* gas-phase dissociation SnCl3(NHtBu) → SnCl3 + NHtBu: r2SCAN-D4//ωB97X-D3(BJ) (remark: not checked against measurements) bond dissociation energy at 0 K 2.59 eV
* otherwise clean GaN(10-10), strained by −3.0% in its plane, reaction H* + H* → H2(g) (recombinative desorption) at two bonded surface atoms (Ga-H and N-H), 1.24 nm² cell: r2SCAN+rVV10 (remark: this method missed its lab check on barriers) activation barrier 2.58 eV, reverse barrier (from the adsorbed products) 0.75 eV
* zinc-blende aluminum monophosphide in F4̄3m, W at an interstitial site (Wᵢ): HSE06 distance from the W atom to its nearest neighbour, Al (charge +3) 2.63 Å, distance from the W atom to its nearest neighbour, Al (charge +2) 2.53 Å, distance from the W atom to its nearest neighbour, Al (charge 0) 2.50 Å
* CCCHO* → HCO* + C2* on Mo(111): harmonic transition-state theory on optB88-vdW//rev-vdW-DF2 (remark: the same calculation in rev-vdW-DF2 missed its lab check on barriers) log10 of the forward rate constant in s⁻¹ (200 °C) 9.6, log10 of the forward rate constant in s⁻¹ (300 °C) 10.2, log10 of the forward rate constant in s⁻¹ (400 °C) 10.6, log10 of the backward rate constant in s⁻¹ (300 °C, per site at unit coverages) 9.4
* nitrided SiO2 on Si(110), Si atom (bonded to 3 O at 1.60 to 1.62 Å and 1 N at 1.72 Å; 0.9 Å into the amorphous SiO2 from the interface) in a stack: HSE06 ΔSCF (remark: atoms' shifts narrowly missed their lab check; one small model of the interface; the frozen core made Si's shifts 12% too large in test molecules; includes this model's interface dipole) core-level Si 2p binding-energy shift (relative to the mean line inside the Si) 2.90 eV
* 8-cation-layer free-standing (100) slab of α-PbO₂-structured TiO₂ (Pbcn), orientation given in the axes of a 4.5 × 5.5 × 4.9 Å cell, both faces clean: r2SCAN+rVV10 (remark: not checked against measurements) surface energy (mean of both faces) 1.73 J/m², magnitude of the difference between its faces' vacuum levels 0.01 eV
* orthorhombic BaZn₅ in Cmcm, r²SCAN geometry, cell setting with c < b < a: LAK + Boltzmann transport with a constant relaxation time (remark: the same calculation in r2SCAN missed its lab check on Hall coefficients for a constant mean free path) ordinary weak-field Hall coefficient at 295 K (negative if electron-like) (field along a) 5.23 ×10⁻¹⁰ m³/C, ordinary weak-field Hall coefficient at 295 K (negative if electron-like) (field along b) 1.87 ×10⁻¹⁰ m³/C, ordinary weak-field Hall coefficient at 295 K (negative if electron-like) (field along c) -2.94 ×10⁻¹⁰ m³/C, ordinary weak-field Hall coefficient at 295 K (negative if electron-like) (averaged over directions) 1.39 ×10⁻¹⁰ m³/C
* amorphous SiO2 with 4.1 OH per nm², TiBr4 adsorbed, 1.45 nm² cell: transition-state theory on HSE06-D3(BJ)//r2SCAN+rVV10 (remark: not checked against measurements; one patch of a glass that a learned potential made; the reference surface relaxed to a lower form; the slab has a lower form) Arrhenius activation energy of molecular desorption (250 °C) 0.77 eV, log10 of the rate constant of molecular desorption in s⁻¹ (150 °C) 8.2, log10 of the rate constant of molecular desorption in s⁻¹ (250 °C) 10.0, log10 of the rate constant of molecular desorption in s⁻¹ (350 °C) 11.1, log10 of the rate constant of molecular desorption in s⁻¹ (450 °C) 12.0
* Si(111):H (1 H per top Si), etch step (*Si)3Si• + SF4(g) → (*Si)3SiF + SF3(g) (the dangling bond taking F from SF4), periodic slab with a lateral area of 1.15 nm²: transition-state theory on RPBE//r2SCAN+rVV10 (remark: r2SCAN+rVV10 missed its lab check on barriers; semilocal DFT tends to lower or remove radicals' barriers) log10 of the rate of crossing the barrier in s⁻¹ (from the gas at 1 Torr, per free site, 25 °C) -8.5, log10 of the rate of crossing the barrier in s⁻¹ (from the gas at 1 Torr, per free site, 250 °C) -4.1, log10 of the rate of crossing the barrier in s⁻¹ (from the gas at 1 Torr, per free site, 600 °C) -1.5
* Mg,O-codoped wurtzite GaN with 8.33% of the cation sites occupied by Mg and 8.33% of the anion sites by O, unstressed, one Ga₄₄Mg₄N₄₄O₄ SQS, uniform polarity inversion across the flat-layer hexagonal state: r2SCAN+rVV10 spontaneous polarization (half the charge switched along c) 128.4 μC/cm², mean travel of the anions relative to the cations 1.266 Å, effective charge of an anion over its travel -2.89 e
* wurtzite zinc monoxide, Cu on the Zn site adjacent to a Zn vacancy (Cu_Zn–V_Zn), charge -2, spin 1/2, about Cs symmetry, nucleus: Zn with 4 O at 1.94 to 1.97 Å, 3.29 Å from the atom with the most spin: r2SCAN on HSE06 geometries (remark: the isotropic part lacks core polarization) isotropic ⁶⁷Zn hyperfine coupling a -1.82 MHz, axial ⁶⁷Zn hyperfine coupling b (A∥ = a + 2b) 0.21 MHz
* In-Ga-Zn oxide (amorphous, 3:1:1 metal atomic ratio), In atom (bonded to 6 O; 2.78 Å from the defect) at interstitial H (charge -1; as a hydroxyl; nearest metals In at 2.5 Å, In at 2.6 Å, In at 2.7 Å, Zn at 2.8 Å and In at 2.8 Å): HSE06 on r2SCAN geometries (remark: such values missed their lab check, which had only other elements; a learned potential made the glass; metals trap two of the electrons, and in HSE06 such forms are almost never as stable as charge +1; includes a lasting rearrangement of the glass) quadrupole coupling C_Q of ¹¹⁵In -253 MHz
* CoSi₂(111) without adsorbates, its outer trilayer consisting of one Co plane between two Si planes, surface Co atom (bonded to 7 Si, and to S of the adsorbate; 0.3 Å below the adsorbate-free surface's top heavy atom) beside intact adsorbed MeSH, adsorbed at a surface density of 0.91 × 10¹⁴ per cm²: RPBE ΔSCF on r2SCAN+rVV10 geometries (remark: its lab check passed, but had no case like this; its calibration, in a metal, may not carry over) core-level Co 2p3/2 binding energy (from the Fermi level, calibrated to one measured line) 778.45 eV
* gaseous Al(CF3)2⁻, singlet, anion of: bis(trifluoromethyl)aluminium: ωB97X-D3(BJ) Al-C distance (center to ligand) 2.133 Å, C-Al-C angle 91 degrees
* (2×1)-reconstructed Ge(100) surface with each dimer atom capped by a single Cl, etch step (*Ge)2(*GeCl)GeCl + H2O(g) + H2O(g) → (*Ge)2(*GeCl)Ge(OH) + HCl(g) + H2O(g) (H2O replacing Cl, with a second H2O as the proton's relay), periodic slab with a lateral area of 1.28 nm²: transition-state theory on HSE06-D3(BJ)//r2SCAN+rVV10 with a CCSD(T) cluster correction (remark: r2SCAN+rVV10 missed its lab check on barriers; a higher saddle may lie on the way; a lower path may exist; the products lie above the transition state; the saddle may be that of another motion) log10 of the rate constant of crossing the barrier in s⁻¹ (from the adsorbed state, 25 °C) -4.4, log10 of the rate constant of crossing the barrier in s⁻¹ (from the adsorbed state, 250 °C) 2.3, log10 of the rate constant of crossing the barrier in s⁻¹ (from the adsorbed state, 600 °C) 5.7
* clean α-Al₂O₃(0001) surface, ordered monolayer of the thiol C6HF5S (R-SH → RS* + H*, R = pentafluorophenyl, H* on a surface anion): rev-vdW-DF2 (remark: this kind of calculation missed its lab check; at one density or more, a surface atom has sunk, which raises the work function, and another form may be as low) packing density with the lowest energy per molecule (out of 2.04, 2.56 and 3.41) 2.04 molecules/nm²
* Ru in Fm-3m, As on Ru's site at the intrinsic stacking fault on (111): r2SCAN (VASP) (remark: this method missed its lab check; the reference site may not be converged) change in the fault energy per 1% of sites (estimated for a dilute random solution) 32.1 mJ/m²
* antipolar Pbca phase of HfO₂ with Ba substituted on 3.12% of the cation sites and 1.56% of the O sites vacant for charge compensation, Hf₃₁BaO₆₃ SQS supercell, one configuration, matched to the polar phase's (001) plane at +1% biaxial strain, own lowest-energy orientation: r²SCAN (remark: not checked against measurements) energy relative to the polar Pca21 film -20.9 meV per formula unit
* nitrided SiO₂ layer on the basal faces of 4H-SiC, interstitial H (charge -1; 7.1 Å into the 4H-SiC from the interface at the C face (000-1) of 4H-SiC; nearest its centre are H at 0.0 Å, Si at 1.8 Å and Si at 1.8 Å) in a stack: PBEsol on HSE06 geometries (remark: atoms' shifts narrowly missed their lab check; one small model of the interface) initial-state Si 2p binding-energy shift caused by the defect (mean over 4 atoms 1.8 Å from the defect's centre) -0.44 eV, initial-state C 1s binding-energy shift caused by the defect (mean over 5 atoms 2.2 Å from the defect's centre, the lower in value of 2 sorts there) -0.56 eV, initial-state C 1s binding-energy shift caused by the defect (one atom 2.2 Å from the defect's centre, the higher in value of 2 sorts there) -0.52 eV, initial-state Si 2p binding-energy shift caused by the defect (mean over 6 atoms 3.6 Å from the defect's centre) -0.38 eV
* gas-phase dissociation RhCp(CO)(py) → RhCp(py) + CO, py: pyridine: ωB97M-V//ωB97X-D3(BJ) (remark: not checked against measurements) bond dissociation energy at 0 K 1.25 eV
* aqueous reaction H3PO4 + Y(OH)2(OYF(OH)(H2O))(H2O) → YF(OH)(OP(O)(OH)2)(H2O) + Y(OH)3(H2O), 1 M undissociated species in pure water, implicit solvent only: ωB97M-V/SMD//B3LYP-D4 (remark: checked against only a few measurements) Gibbs energy of reaction at 25 °C -34.1 kJ/mol, electronic energy of reaction -35.7 kJ/mol
* near-interface oxygen vacancy in a-HfO₂/a-InGa₃Zn₂O₈, 1.0 Å from interface 1 in a-HfO₂, coordinated by 3 Hf: TASK (remark: one site in one model; one charge is only metastable; the same calculation in HSE06 missed its lab check) transition level above valence band of amorphous InGa3Zn2O8 (+1/0) 3.48 eV
* O vacancy next to 2 substitutional N on 2 neighboring O sites, near the interface of amorphous Al₂O₃ on amorphous InGaZnO₄, 1.5 angstroms inside the InGaZnO₄ (amorphous) from interface 1: r²SCAN (remark: one site in one model; the glass itself may hold the carrier; the same calculation in HSE06 missed its lab check) transition level above valence band of amorphous InGaZnO4 (+3/+2) 0.40 eV, transition level above valence band of amorphous InGaZnO4 (+2/0) 1.36 eV
* gas-phase dissociative electron attachment e⁻ + GaH2(OEt) → GaH2⁻ + OEt: CCSD(T)//ωB97X-D3(BJ) (remark: not checked against measurements; a structure keeps a stray imaginary mode) thermochemical threshold energy at 0 K 2.94 eV